Formula & Symmetry & System & Theory & Remark & Result \\
\hline
HfZr6C2N5 & Imm2, #44 & - & r²SCAN+D3(BJ) & - & density of states within about 0.4 eV of the Fermi level 0.267 states/eV per atom \\
TaRuRhGa & I-4m2, #119 & - & r²SCAN+SOC & - & density of states within about 0.4 eV of the Fermi level 0.304 states/eV per atom \\
CaIrGa4 & Pmma, #51 & Hg incorporated on the Ga sublattice (Hg_Ga) (next to 2 Ca, 8 Ga and 2 Ir), substituted fraction x = 1/16 & DFT (r2SCAN) & - & density of states within about 0.4 eV of the Fermi level 0.283 states/eV per atom \\
MgPd2 & Pnma, #62 & - & LDA (VWN) & - & density of states within about 0.4 eV of the Fermi level 0.384 states/eV per atom \\
Sc5Cu2 & C2/c, #15 & neutral Sc vacancy (V_Sc) (next to 4 Cu and 8 Sc), supercell of 28 atoms & HISS & - & density of states within about 0.4 eV of the Fermi level 0.641 states/eV per atom \\
SrWGaO5 & C2/c, #15 & Nb incorporated on the W sublattice (Nb_W), substituted fraction x = 1/4 & DFT-PBEsol & - & density of states within about 0.4 eV of the Fermi level 0.306 states/eV per atom \\
Mg2Co3Ga & R-3m, #166 & neutral Co vacancy (V_Co), supercell of 24 atoms & HISS & - & density of states within about 0.4 eV of the Fermi level 0.215 states/eV per atom; spin polarisation near the Fermi level 18.01 %; net spin moment of the cell 19.79 μB; largest spin moment on one atom 1.935 μB \\
CrMnRh6 & P-6m2, #187 & neutral Rh vacancy (V_Rh) (site 2 of 2), supercell of 24 atoms & DFT (r2SCAN) & - & density of states within about 0.4 eV of the Fermi level 1.166 states/eV per atom; spin polarisation near the Fermi level 35.43 %; net spin moment of the cell 14.77 μB; largest spin moment on one atom 3.878 μB \\
Zr2TiIn & P4/mmm, #123 & - & hybrid DFT (HSE06) & - & density of states within about 0.4 eV of the Fermi level 0.801 states/eV per atom \\
AuZnGe & F-43m, #216 & Cd incorporated on the Au sublattice (Cd_Au), substituted fraction x = 1/8 & DFT (r2SCAN) & - & density of states within about 0.4 eV of the Fermi level 0.269 states/eV per atom \\
CeCr2CSi2 & P4/mmm, #123 & neutral Ce vacancy (V_Ce), supercell of 24 atoms & rMS-RPBEl & - & density of states within about 0.4 eV of the Fermi level 0.809 states/eV per atom \\
InAlPSb & P21/m & neutral In-on-Al antisite, 32-atom cell & MS0 & - & density of states within about 0.4 eV of the Fermi level 0.288 states/eV per atom \\
Ca2Pt3InAl4 & P-4m2, #115 & Zn incorporated on the In sublattice (Zn_In), substituted fraction x = 1/4 & BEEF-vdW & - & density of states within about 0.4 eV of the Fermi level 0.486 states/eV per atom \\
V2PtSi2 & P4/mbm, #127 & Hf incorporated on the vanadium sublattice (Hf_V), substituted fraction x = 1/12 & DFT-PBEsol & - & density of states within about 0.4 eV of the Fermi level 0.740 states/eV per atom \\
YAlGe & I4/mmm & Zn substituting for Al, 1 in 10 & optB88-vdW & - & density of states within about 0.4 eV of the Fermi level 0.408 states/eV per atom \\
TiHf5NbC7 & Cm & neutral C vacancy (site 5 of 7), 42-atom cell & DFT-PBEsol & - & density of states within about 0.4 eV of the Fermi level 0.214 states/eV per atom \\
ScPdNi4 & F-43m, #216 & neutral Ni on the Pd site (Ni_Pd), supercell of 24 atoms & DFT (r2SCAN) & - & density of states within about 0.4 eV of the Fermi level 1.259 states/eV per atom \\
Zr2Co6B & Fm-3m, #225 & neutral B vacancy (V_B), supercell of 36 atoms & DFT-PBEsol & - & density of states within about 0.4 eV of the Fermi level 0.961 states/eV per atom; spin polarisation near the Fermi level -36.64 %; net spin moment of the cell 12.69 μB; largest spin moment on one atom 0.883 μB \\
Sc8GeAs5 & I-4, #82 & neutral As vacancy (V_As) (site 2 of 2), supercell of 28 atoms & hybrid DFT (HSE06) & - & density of states within about 0.4 eV of the Fermi level 0.815 states/eV per atom \\
CsCl-type CoSi & Pm-3m & Au substituting for Co, 12.5% Au & r²SCAN+SOC & - & density of states within about 0.4 eV of the Fermi level 0.539 states/eV per atom; net spin moment of the cell 4.819 μB; largest spin moment on one atom 0.794 μB; largest orbital moment on one atom, in size 0.021 μB \\
ZrTa2NbN4 & P-6m2, #187 & neutral H interstitial (H_i), supercell of 32 atoms & hybrid DFT (HSE06) & - & density of states within about 0.4 eV of the Fermi level 0.177 states/eV per atom \\
CdO (cadmium(II) oxide) & Fm-3m, #225 & neutral O self-interstitial (O_i), supercell of 32 atoms & DFT-PBEsol & doubtful: the average over energy may be far from the value at the Fermi level itself, and can even change the other way & density of states within about 0.4 eV of the Fermi level 0.259 states/eV per atom \\
Ba3AuAg3 & C2/m & - & r²SCAN+SOC & - & density of states within about 0.4 eV of the Fermi level 0.599 states/eV per atom \\
ZrVSe4 & P21, #4 & - & DFT-PBEsol & - & density of states within about 0.4 eV of the Fermi level 0.412 states/eV per atom; spin polarisation near the Fermi level 65.27 %; largest spin moment on one atom 1.141 μB \\
Y2Ru3RhSi4 & P-4m2, #115 & neutral Rh on the Ru site (Rh_Ru) (site 3 of 3), supercell of 30 atoms & hybrid DFT (HSE06) & - & density of states within about 0.4 eV of the Fermi level 0.314 states/eV per atom \\
HgInCl & I4/mmm, #139 & Pb incorporated on the In sublattice (Pb_In), substituted fraction x = 1/10 & r²SCAN+rVV10 & - & density of states within about 0.4 eV of the Fermi level 0.194 states/eV per atom \\
NbVAu & Cmmm, #65 & - & hybrid DFT (HSE06) & - & density of states within about 0.4 eV of the Fermi level 0.503 states/eV per atom; shear modulus (Hill average) 67.00 GPa; Young's modulus (Hill average) 180.1 GPa; highest zone-centre vibration of the computed cell 291.0 cm⁻¹; energy of mixing from Nb2Au and V2Au in the Fmmm structure 15.78 meV/atom; Poisson's ratio (Hill average) 0.344 \\
CrB4 (chromium tetraboride) & Immm, #71 & - & DFT (r2SCAN) & - & density of states within about 0.4 eV of the Fermi level 0.125 states/eV per atom \\
SrNiCuSi & P-6m2 & - & hybrid DFT (HSE06) & - & density of states within about 0.4 eV of the Fermi level 0.391 states/eV per atom \\
Nb3AlC2N2 & P3m1, #156 & neutral C vacancy (V_C) (site 1 of 2), supercell of 32 atoms & hybrid DFT (HSE06) & - & density of states within about 0.4 eV of the Fermi level 0.300 states/eV per atom \\
B2 WMo & - & Nb incorporated on the W sublattice (Nb_W), 12.5% Nb doping & DFT (r2SCAN) & - & density of states within about 0.4 eV of the Fermi level 0.473 states/eV per atom \\
A15 Nb3Au & - & Ga incorporated on the Au sublattice (Ga_Au), substituted fraction x = 1/8 & SG4 & - & density of states within about 0.4 eV of the Fermi level 1.123 states/eV per atom \\